DFT results

When Hf6MoZn5 in Cmmm is calculated with DFT-r2SCAN, the zz component of the Mo electric-field-gradient tensor in its principal axis system is 1.65 ×10²¹ V/m², the η of the EFG at Mo is 0.93, the magnitude of the Mo quadrupole coupling constant is 0.879 MHz and the highest NQR transition frequency for Mo is 0.235 MHz.
We ran DFT-r2SCAN on rhombohedral Ag8Ca3Mg in R3m and found that its 3d-projected local density of states at the Fermi level per eV per calcium atom is 0.54 and its 4d-projected local density of states at the Fermi level per eV per silver atom is 0.048.